Computed values

Q: What does r2SCANh give for La3In5O12 (Ia-3d)?
A: The magnetic moment is 0.00 μB per atom.

Q: What does r2SCAN+rVV10 give for AuInTe2 (R-3m)?
A: The magnetic moment is 0.00 μB per atom.

Task: estimate the r2SCAN+rVV10 result for SnHo3N (Pm-3m, #221) (remark: 4f moments left out).
Answer: magnetic moment 0.00 μB per atom

Task: estimate the r2SCAN result for ScAgBaTe3 (Cmcm, #63).
Answer: magnetic moment 0.00 μB per atom

Q: What does HSE06 give for AlIn2Cu3Se6 (C2, #5)?
A: The magnetic moment is 0.00 μB per atom.

Task: estimate the r2SCAN result for Mo2ZnO7 (P21, #4).
Answer: magnetic moment 0.00 μB per atom

Q: What does r2SCAN give for Sn2Ti5 (C2/m, #12)?
A: The magnetic moment is 0.00 μB per atom.

Task: estimate the r2SCAN result for Ti3Ag (P4/nmm).
Answer: magnetic moment 0.00 μB per atom

Task: estimate the r2SCAN result for half-Heusler SnRhTa.
Answer: magnetic moment 0.00 μB per atom

Task: estimate the r2SCAN result for In2BaSb4 (Pnma, #62).
Answer: magnetic moment 0.00 μB per atom

Task: estimate the r2SCAN+rVV10 result for AlPbIO6 (P312, #149).
Answer: magnetic moment 0.00 μB per atom

Q: What does r2SCAN give for Rh6TmSi4 (P-6m2, #187) (remark: 4f moments left out)?
A: The magnetic moment is 0.00 μB per atom.

Q: What does r2SCAN give for Cd5Ag5La2 (Pmmm, #47)?
A: The magnetic moment is 0.00 μB per atom.

Task: estimate the r2SCAN result for MnCaTe2 (P-4m2, #115).
Answer: magnetic moment 0.00 μB per atom

Task: estimate the rev-vdW-DF2 result for Ca2Bi2O2Se3 (C2/m).
Answer: magnetic moment 0.00 μB per atom

Q: What does r2SCAN+rVV10 give for Zn2HgMgSe4 (I-42m, #121)?
A: The magnetic moment is 0.00 μB per atom.